At the r²SCAN+rVV10 level, YSc4O (yttrium scandium oxide) (space group Cmcm) shows a highest ⁴⁵Sc NQR frequency of 3.90 MHz.